Calculated properties

According to r²SCAN on r²SCAN+rVV10 geometries, an F atom (bonded to C, and to Hf of the surface) of intact adsorbed hexafluoroacetylacetone (enol) on fluorinated m-HfO₂(001) with 7.6 bridging F/nm² (surface coverage 0.95 nm⁻²) (remark: one of several forms of this termination; the surface is metastable, as it has a lower form; at best metastable, as a reacted form is lower) has a net Bader charge of the fluorine atom in the ground state of -0.66 e, a Bader charge on F in the core-hole state, including the charge of the hole of 0.04 e and a Bader electrons gained by the adsorbate upon core-hole creation (overestimates the charge transfer) of 0.12. At the G0W0@ωB97X-D3(BJ)//ωB97X-D3(BJ) level, gaseous Ru(CO)3(NH3) (name: amminetricarbonylruthenium) (remark: not checked against measurements) shows an ionization energy of occupied level 1, counted from the highest, degenerate levels grouped of 7.3 eV, an ionization energy of occupied level 2, counted from the highest, degenerate levels grouped of 7.6 eV, an ionization energy of occupied level 3, counted from the highest, degenerate levels grouped of 8.2 eV, an ionization energy of occupied level 4, counted from the highest, degenerate levels grouped of 9.2 eV, an ionization energy of occupied level 5, counted from the highest, degenerate levels grouped of 13.2 eV and an ionization energy of occupied level 6, counted from the highest, degenerate levels grouped of 13.7 eV. According to ωB97M-V//r²SCAN+rVV10, the reaction Hf(C2H5)3* + F* + C2H6(g) → Hf(C2H5)4* + HF(g) at a top Hf atom (originally bonded to 6 F) on amorphous HfF₄ model (simulation cell with a 1.39 nm² cross-section parallel to the surface) (remark: not checked against measurements; one site of one small amorphous model) has a reaction energy of the ligand's uptake of 4.02 eV. According to HSE06-D3(BJ)//r²SCAN+rVV10, the reaction Sn* + 4 F* + 4 HBr(g) → Sn vacancy + SnBr4(g) + 4 HF(g) at a top Sn atom (originally bonded to 6 F) on SnF₄ (001) (simulation cell with a 1.65 nm² cross-section parallel to the surface) (remark: r2SCAN+rVV10 missed its lab check on which materials etch) has a ΔE_overall per atom removed of 1.42 eV. According to r²SCAN on HSE06 geometries, the point defect Ti_Hf in hafnon (hafnium silicate) (-2 charge state, spin-1, near-Cs symmetry) has a total net spin on hafnium atoms of 0.06 electrons, a total net spin on oxygen atoms of 0.22 electrons, a total net spin on silicon atoms of 0.02 electrons and a total net spin on titanium atoms of 1.69 electrons. At the HSE06 on r²SCAN geometries level, a Zn atom (bonded to 4 O; 3.18 Å from the defect) at an O vacancy holding one H (charge +1; as H on metal; the missing O was bonded to 1 In, 1 Ga and 1 Zn; nearest metals Ga at 1.7 Å, In at 2.0 Å, Zn at 3.2 Å, Ga at 3.2 Å and In at 3.7 Å) in In-Ga-Zn oxide (amorphous, 3:2:1 metal atomic ratio) (remark: such values missed their lab check; a learned potential made the glass; includes a lasting rearrangement of the glass) shows a QCC C_Q for Zn-67 of 24.7 MHz. At the r²SCAN-D4//ωB97X-D3(BJ) level, the reactant complex of the gas-phase ligand exchange Ru(Me-amd)2(CO)2 + SiH2I2 → Ru(Me-amd)I(CO)2 + SiH2IN(C(CH3)(NCH3))(CH3) (singlet; Me-amd: N,N'-dimethylacetamidinate) (remark: not checked against measurements) shows a ΔH_298 with respect to the isolated reactants of -35.1 kJ mol⁻¹. According to LC-ωPBE-D3(BJ)/SMD//B3LYP-D4, the hydrolysis of the Si–O bond of Si(OH)₂F-OH in aqueous solution (microsolvated by 3 additional waters, in pure water, associative channel) (remark: this method missed its lab check) has an activation free energy at 25 °C (largest rise from the reactants or any earlier minimum) of 56.1 kJ mol⁻¹ and a common logarithm of the transition-state theory (TST) rate per bond per second in pure water at 25 °C of 3.0. According to harmonic transition-state theory on r²SCAN+rVV10//rev-vdW-DF2, the surface reaction HCOOH_ads → COOH_ads + H_ads on Ru(0001) with 2.9 × 10¹⁴ cm⁻² of preadsorbed PF₃ (1.02 nm² of surface per periodic cell) (remark: the same calculation in rev-vdW-DF2 missed its lab check on clean surfaces' barriers; any barrier to entering the layer is left out) has a log10 of the reactive sticking probability at 300 °C, assuming no blocking by the layer of 0.0. At the DFT (r2SCAN) level, polar orthorhombic (Pca21) ZrO2 with Ca on 6.25% of the cation sites and compensating vacancies on 3.12% of the O sites ((001) film at 0% biaxial strain, one quasi-random Zr30Ca2O62 cell, single domain, axis 1 the long one and 3 along the polarization as counted from fluorite) (remark: not checked against measurements; the polar phase is strongly distorted) shows a 33 component of the piezoelectric stress tensor e of 0.16 C/m2, a 31 component of the piezoelectric stress tensor e of 0.40 C/m2, a 32 component of the piezoelectric stress tensor e of -1.10 C/m2, a 15 component of the piezoelectric stress tensor e of 0.11 C/m2 and a 24 component of the piezoelectric stress tensor e of 0.80 C/m2. According to RPBE//rev-vdW-DF2, SiHI₂ adsorbed on silicon-terminated TaSi₂(10-12) after deposition of 11.8 at./nm² of silicon (1.53 nm² of surface per periodic cell) (remark: the same calculation in rev-vdW-DF2 missed its lab check on clean surfaces; an adsorbed state may be short-lived) has a change in E_ads with respect to the pristine surface (positive = less strongly bound) of -0.23 eV. According to DFT-PBEsol, Os on Ag's site at the 1/2⟨110⟩ edge dislocation in silver (Ag) (space group Fm-3m) (1/2⟨110⟩(111) slip system, dislocation line along ⟨112⟩, one defect every 9.9 Å along the dislocation) has a distance between Os and its closest neighboring atom in the bulk of 2.82 Å and a Löwdin partial charge of Os in bulk material of -0.45 e. According to RPBE//r²SCAN+rVV10, 4H-SiC(000-1):H (one H per top C atom) following adsorption of 12.2 H per square nanometre (simulation cell with a 0.98 nm² cross-section parallel to the surface) (remark: a rebuilt layer, which a real surface needn't reach; on the hexagonally stacked one of this polytype's two terraces; r2SCAN+rVV10 missed its lab check on level shifts) has a change in vacuum level on surface modification, aligned to the potential in the slab interior of 0.71 eV. At the DFT (r2SCAN) level, an In atom (neighbours O at 2.04, 2.09, 2.15 and 2.16 Å; H at 1.86 Å; nearest metal Ga at 3.15 Å; 1.86 Å from the defect) at interstitial H (charge -1; as H on metal; nearest metals In at 1.9 Å, In at 2.0 Å, In at 2.7 Å, In at 2.9 Å and In at 3.5 Å) in In-Ga-Zn oxide (amorphous, 4:1:1 metal atomic ratio) (remark: such values missed their lab check, which had only other elements; a learned potential made the glass; usually not the lowest form at this charge) shows a ¹¹⁵In NQCC (C_Q) of 242 MHz and a quadrupolar asymmetry of 0.06. According to transition-state theory with Eckart tunneling on r²SCAN-D4//ωB97X-D3(BJ), the gas-phase oxidative addition NbCp(CO)3 + SiH2Cl2 → NbH(SiHCl2)Cp(CO)3 (remark: the same calculation in ωB97M-V missed its lab check on rates; in ωB97M-V at 300 °C it's limited by collisions, so only an upper bound; overstated, as the saddle lies below the reactants; may be far slower at low pressure) has a log10 k_HPL at 100 °C (k in cm³/molecule/s) of -9.6, a log10 k_HPL at 200 °C (k in cm³/molecule/s) of -9.5, a log10 k_HPL at 300 °C (k in cm³/molecule/s) of -9.5 and a log10 k_HPL at 400 °C (k in cm³/molecule/s) of -9.5. At the ωB97M-V/SMD//B3LYP-D4 level, the aqueous cleavage of the Si-O bond of SiH(GeH3)2-OH (a cluster model of SiGe) by F⁻ (3 further explicit waters, etchant at 1 mol/L, associative path) (remark: this method missed its lab check) shows an electronic energy of the reactant complex relative to the isolated reactants of -48.1 kJ mol⁻¹, a TS1 electronic energy relative to the free reactants (Si-F bond forms) of -29.2 kJ mol⁻¹, an electronic energy of the intermediate adduct with respect to the isolated reactants of -45.0 kJ mol⁻¹, a TS2 electronic energy referenced to the free reactants (Si-O bond-breaking step involving 2 H transfers) of 27.8 kJ mol⁻¹ and an electronic energy change from the isolated reactants to the product complex of 22.9 kJ mol⁻¹. At the hybrid DFT (HSE06) level, a near-interface H-decorated C_Si defect in the polar-face SiO₂/4H-SiC stack (depth 1.4 Å in the 4H-SiC, SiO₂ on C-face (000-1), interface 2) (remark: one site in one model; includes a wider rearrangement of the stack; its depth differs with its charge; not checked against measurements) shows an energy released on binding a free H atom, with the defect in charge state +2 both before and after of 1.80 eV and a binding energy with respect to free atomic hydrogen (positive when bound) for E_F at the valence band edge of 4H-SiC of 2.94 eV. According to r²SCAN molecular dynamics, the recoil ejection of Cu from the surface of Cu(100), with half a layer of Cl in fourfold hollows (c(2×2)) (kick along the outward normal to the Cu atom, which has 8 Cu-Cu and 2 Cu-Cl bonds to the surface and lies 1.66 Å below the highest atom, 1.01 nm² cell at 0 K, one trajectory after a recoil of 6.634 eV, the departing fragment being the kicked atoms with any ligands that hung on them, less any that have broken away) has a restoring force on the departing fragment at 13.2 fs of 2.26 eV/Å, a restoring force on the departing fragment at 24.2 fs of 2.37 eV/Å, a restoring force on the departing fragment at 38.9 fs of 0.60 eV/Å, a restoring force on the departing fragment at 51.82 fs of 0.67 eV/Å, a restoring force on the departing fragment at 68.02 fs of 1.09 eV/Å and a restoring force on the departing fragment at 85.64 fs of 1.45 eV/Å. According to HSE06 on r²SCAN+rVV10 geometries, Pca2₁ ZrO₂:N (3.12% anion-site substitution, 1.56% of O sites vacant for charge compensation) ((111) orientation, 0% equibiaxial strain, Zr₃₂O₆₁N₂ simulation cell, homogeneous P reversal via polar/spacer layer role exchange) has a theoretical E_gap (at the transition state) of 4.39 eV. According to r²SCAN+rVV10, antipolar orthorhombic (Pbca) Hf₀.₅Zr₀.₅O₂ doped with 3.12 cat.% Sr, charge-compensated by oxygen vacancies on 1.56% of the O sites (on a (111) polar-phase template at -3% epitaxial strain, in its own energetically favored orientation, one Zr₁₆Hf₁₅SrO₆₃ quasirandom configuration) (remark: not checked against measurements) has a pseudocubic lattice parameter, shortest axis of 4.974 Å, a middle pseudocubic lattice parameter of 5.045 Å and a length of the longest pseudocubic cell edge of 5.192 Å. At the LAK on r²SCAN geometries level, an O atom (neighbours Ga at 1.81 Å (which has 4 O), Zn at 1.92 Å (4 O), Zn at 1.97 Å (4 O); 2.63 Å from the defect) at an O vacancy (charge +2; the missing O was bonded to 2 Ga and 2 Zn; nearest metals Ga at 2.0 Å, Zn at 2.4 Å, Ga at 2.8 Å, Zn at 2.9 Å and Zn at 3.3 Å) in In-Ga-Zn oxide (amorphous, 1:4:1 metal atomic ratio) (remark: such values missed their lab check; a learned potential made the glass; the sign means little, as η is near 1) shows a nuclear quadrupole coupling constant C_Q of ¹⁷O of -2.96 MHz and a quadrupolar asymmetry of 0.78. According to DFT (r2SCAN), diffusion of the pair of substitutional P and a vacancy on Co sites in bulk fluorite CoSi2 (remark: not checked against measurements; a path might leave an antisite behind) has a migration energy of 2.28 eV. At the hybrid DFT (HSE06) level, the La_Al-Si_Al complex in corundum (aluminum oxide) (charge 0, spin 1/2, about C1 symmetry, nucleus: O with 1 Si at 1.69 Å and 3 Al at 1.89 to 2.10 Å, 1.69 Å from the atom with the most spin) (remark: this charge is never the stable one) shows a Fermi contact hyperfine coupling a_iso of ¹⁷O of -50.9 MHz, a ¹⁷O dipolar hyperfine coupling T (A∥ = a_iso + 2T) of -5.29 MHz, a N↑ − N↓ in the atom's Voronoi cell of 0.032 electrons, a s-orbital spin population in the atom's PAW sphere of 0.005 electrons and a spin-up minus spin-down p occupation in the atom's PAW sphere of 0.021 electrons. According to DD-PBE0 + transition-state theory with r²SCAN prefactors, missing oxygen atom in amorphous In-Ga-Zn oxide with In, Ga and Zn in the atomic ratio 3:1:1 (remark: a learned potential made the glass; not checked against measurements) has a sample-to-sample standard deviation of the diffusion activation energy, charge +2, 100–400 °C of 0.29 eV. At the HSE06 on r²SCAN+rVV10 geometries level, wurtzite GaN with Gd on 33.3% of the cation sites ((0001) film at -1% biaxial strain, one quasi-random Ga32Gd16N48 cell, uniform polarization reversal through the layered hexagonal structure) (remark: 4f levels left out) shows a theoretical E_gap (at the transition state) of 2.37 eV. At the ωB97M(2) with measured sublimation enthalpies level, the reaction Ir(EtCp)(chd)(g) + 3/4 O2(g) → Ir(s) + cyclo[C(CHCH3)CHCHCHCH](g) + C6H6(g) + 3/2 H2O(g) (chd: 1,3-cyclohexadiene) (remark: the same calculation in ωB97M-V missed its lab check) shows a Δ_rH(298 K) of -2.09 eV. At the r²SCAN ΔSCF level, the F_O-N_O complex in rhombohedral LAO (charge 0, atom: F with 2 Al at 1.96 to 2.08 Å and 4 La at 2.60 to 2.87 Å, part of the defect) (remark: such values missed their lab check, which had only other elements) shows a F 1s binding energy minus that of fluorine substituting for oxygen in charge state +1 of -0.25 eV, a F 1s BE shift due to initial-state effects, relative to the F-on-O defect at q = +1 of -0.21 eV and a final-state contribution to the F 1s core-level shift relative to F on the O site in charge state +1 of -0.04 eV. At the DFT (r2SCAN) level, the C_O-Hᵢ complex in HZO (HfZrO₄) (space group Pc) (O site, CN = 1 Hf + 2 Zr, ⟨d⟩ = 2.11 Å, M = 0 μB (q = +1) and 1 μB (q = 0)) (remark: one charge is never the lowest (negative U)) shows a ΔQ in the one-dimensional configuration coordinate diagram (+1/0) of 4.64 amu^½ Å and a maximum atomic displacement between charge states +1 and 0 of 0.66 Å. At the r²SCAN+rVV10 level, the reaction Y-O + NH3 → Y-NH2 + H-O of one molecule with one Y-O bond in amorphous-phase Y₂O₃ (d(Y–O) = 2.21 Å, chosen as typical, attacked YO_6 site, leaving O coordinated by 4 Y (94°, 106°, 132° to the bond), clean host, no molecule yet) (remark: a learned potential made the glass) shows a net Bader charge of the yttrium atom under attack of 2.18 e and a leaving O Bader charge of -1.44 e. At the r²SCAN+rVV10//rev-vdW-DF2 level, the Si₂H₆* → SiH₃SiH₂* + H* step on a NiSi(111) slab with Ni/Si termination and 1.3 iPr-amd per nm² already adsorbed (1.54 nm² cell, iPr-amd: N,N'-diisopropylacetamidinate) (remark: not checked against measurements; an adsorbed state may be short-lived) shows a Δ_rE for separately adsorbed species of -1.66 eV. At the LC-ωPBE-D3(BJ)/SMD//B3LYP-D4 level, the oxidation of Si(SiH₃)₂F-SiH₃ (a cluster analogue of silicon) at its Si-Si linkage by H₂O₂ plus NH₃ in aqueous media (3 more explicit waters, c(etchant) = 1 mol/L, etchant preassembled, oxidation in multiple steps) (remark: this method missed its lab check; the change with temperature is unreliable) shows a lg(k/s⁻¹) per bond from Eyring theory at 80 °C and c(preassociated etchant) = 1 mol/L of 3.6. According to DFT (r2SCAN), diffusion of the pair of substitutional Sn and a vacancy on Al sites in bulk CsCl-type IrAl (remark: not checked against measurements) has a migration energy of 2.53 eV.